{"formula": "orthorhombic KCuHfS₃", "sg": "Cmcm, orthorhombic", "xc": "r2SCAN", "density [g/cm³]": 4.89, "cohesive energy [eV/atom]": 4.81}